| Formula | Symmetry | System | Functional | Remark | Electron band mass [m_0] | lab value |
|---|---|---|---|---|---|---|
| ordered Sn₀.₂₅Ge₀.₇₅Se₀.₇₅Te₀.₂₅ | Pm | applied [100]–[010] shear of +1.8% | GGA-PBE | doubtful: the gap is so narrow that the bands may be inverted | 0.27 | - |
| SnZnO₂ | P2₁/m | - | r²SCAN+rVV10 | - | 0.38 | - |
| silicon dioxide | P6₄22 | - | GGA-PBEsol | - | 0.52 | SiO2 (amorphous): electron mass = 0.5 m_e (film, tunnelling effective mass, thermally grown thin oxide, Fowler-Nordheim tunnelling) |
| Hf₃SiO₈ | Immm | -2.25% biaxial (100) strain at constant perpendicular cell length | r²SCAN | - | 1.03 | - |